Compound & Case & Functional & Remark & O 1s core-level binding energy shift relative to the O average in the defect-free film [eV] \\
\hline
amorphous InGaZnO4 & O atom (neighbours Ga at 1.87 Å (which has 4 O), Zn at 1.89 Å (4 O), Zn at 1.96 Å (4 O); 2.54 Å from the defect) at an O vacancy (charge 0; the missing O was bonded to 1 In and 3 Zn; nearest metals In at 1.6 Å, Zn at 1.8 Å, Zn at 2.2 Å, Zn at 2.6 Å and In at 3.2 Å) & r2SCAN ΔSCF & not checked against measurements; a learned potential made the glass & -0.39 \\